Simulation summary

Task: estimate the r²SCAN result for hexagonal PdCu2Au3In3 (space group P-62m, no. 189).
Answer: electrons per atom (filled shells, In 5s) 1.2, band centre from the Fermi level (filled shells, In 5s) -6.44 eV, electrons per atom (filled shells, In 5p) 2.4 and band centre from the Fermi level (filled shells, In 5p) -4.05 eV

Task: estimate the r²SCAN result for ZrVGe (space group I4/mmm).
Answer: electrons per atom (filled shells, Ge 4p) 3.2 and band centre from the Fermi level (filled shells, Ge 4p) -2.95 eV

Task: estimate the r²SCAN+rVV10 result for C12H13NO2 (space group P21).
Answer: electrons per atom (filled shells, N 2p) 3.6 and band centre from the valence band top (filled shells, N 2p) -4.45 eV

Task: estimate the r²SCAN+rVV10 result for rhombohedral CsSmS2 (space group R-3m, no. 166).
Answer: electrons per atom (filled shells, Cs 5p) 6.0, band centre from the valence band top (filled shells, Cs 5p) -7.85 eV, electrons per atom (filled shells, Sm 5d) 1.8, electrons per atom (filled shells, S 3p) 4.9 and band centre from the valence band top (filled shells, S 3p) -1.26 eV

Q: What does r²SCAN give for orthorhombic RbVO2(HPO4) (space group Pbca, no. 61)?
A: The electrons per atom (filled shells, Rb 4p) is 6.0, the band centre from the valence band top (filled shells, Rb 4p) is -7.92 eV, the electrons per atom (filled shells, V 3d) is 2.9, the band centre from the valence band top (filled shells, V 3d) is -3.14 eV, the electrons per atom (filled shells, H 1s) is 0.4 and the band centre from the valence band top (filled shells, H 1s) is -7.56 eV.

Q: What does r²SCAN give for monoclinic Zn5Ga12Al2 (space group C2/m, no. 12)?
A: The electrons per atom (filled shells, Zn 3d) is 9.9, the band centre from the Fermi level (filled shells, Zn 3d) is -7.82 eV, the electrons per atom (filled shells, Ga 4s) is 1.3, the band centre from the Fermi level (filled shells, Ga 4s) is -6.01 eV, the electrons per atom (filled shells, Ga 4p) is 2.2 and the band centre from the Fermi level (filled shells, Ga 4p) is -3.71 eV.

Task: estimate the r²SCAN result for tetragonal Ga6Al (space group P4/nbm, no. 125).
Answer: electrons per atom (filled shells, Ga 4s) 1.1, band centre from the Fermi level (filled shells, Ga 4s) -6.05 eV, electrons per atom (filled shells, Ga 4p) 2.0, band centre from the Fermi level (filled shells, Ga 4p) -4.00 eV, electrons per atom (filled shells, Al 3p) 1.5 and band centre from the Fermi level (filled shells, Al 3p) -4.04 eV

Task: estimate the r²SCAN+rVV10 result for Y3In3TiSe8 (space group R-3m).
Answer: electrons per atom (filled shells, Se 4p) 4.6 and band centre from the Fermi level (filled shells, Se 4p) -3.39 eV

Q: What does r²SCAN+rVV10 give for monoclinic Rb2SrCaBr6 (space group P21/c, no. 14)?
A: The electrons per atom (filled shells, Rb 4p) is 6.0, the band centre from the valence band top (filled shells, Rb 4p) is -8.72 eV, the electrons per atom (filled shells, Br 4p) is 5.8 and the band centre from the valence band top (filled shells, Br 4p) is -0.75 eV.

Task: estimate the r²SCAN result for monoclinic Y2RuGe2 (space group C2/m, no. 12).
Answer: electrons per atom (filled shells, Y 4d) 2.0, band centre from the Fermi level (filled shells, Y 4d) -2.31 eV, electrons per atom (filled shells, Ru 4d) 7.5, band centre from the Fermi level (filled shells, Ru 4d) -2.29 eV, electrons per atom (filled shells, Ge 4s) 1.3 and band centre from the Fermi level (filled shells, Ge 4s) -9.00 eV

Task: estimate the r²SCAN result for RuIrGa2 (space group P4/mmm).
Answer: electrons per atom (filled shells, Ru 4d) 7.5, band centre from the Fermi level (filled shells, Ru 4d) -2.13 eV, electrons per atom (filled shells, Ir 5d) 8.1, band centre from the Fermi level (filled shells, Ir 5d) -3.04 eV, electrons per atom (filled shells, Ga 4s) 0.9 and band centre from the Fermi level (filled shells, Ga 4s) -7.90 eV

Q: What does r²SCAN give for monoclinic LiTlMoO4 (space group Cm, no. 8)?
A: The electrons per atom (filled shells, O 2p) is 4.8 and the band centre from the valence band top (filled shells, O 2p) is -2.08 eV.

Q: What does r²SCAN give for MgNi4Sn (space group F-43m)?
A: The electrons per atom (filled shells, Ni 3d) is 8.9, the band centre from the Fermi level (filled shells, Ni 3d) is -1.86 eV, the electrons per atom (filled shells, Sn 5s) is 1.6, the band centre from the Fermi level (filled shells, Sn 5s) is -8.34 eV, the electrons per atom (filled shells, Sn 5p) is 3.2 and the band centre from the Fermi level (filled shells, Sn 5p) is -4.41 eV.

Q: What does r²SCAN give for ScZrCu4Ga2 (space group P-6m2)?
A: The electrons per atom (filled shells, Sc 3d) is 1.9, the band centre from the Fermi level (filled shells, Sc 3d) is -2.10 eV, the electrons per atom (filled shells, Zr 4d) is 3.2, the band centre from the Fermi level (filled shells, Zr 4d) is -2.36 eV, the electrons per atom (filled shells, Cu 3d) is 9.7 and the band centre from the Fermi level (filled shells, Cu 3d) is -3.54 eV.

Q: What does r²SCAN give for cubic Zr3Co6Ge2 (space group Im-3m, no. 229)?
A: The electrons per atom (filled shells, Ge 4p) is 3.3 and the band centre from the Fermi level (filled shells, Ge 4p) is -3.90 eV.

Q: What does r²SCAN give for hexagonal ScCuGe (space group P63mc, no. 186)?
A: The electrons per atom (filled shells, Sc 3d) is 1.9, the band centre from the Fermi level (filled shells, Sc 3d) is -2.63 eV, the electrons per atom (filled shells, Cu 3d) is 9.7, the band centre from the Fermi level (filled shells, Cu 3d) is -3.88 eV, the electrons per atom (filled shells, Ge 4s) is 1.4 and the band centre from the Fermi level (filled shells, Ge 4s) is -9.42 eV.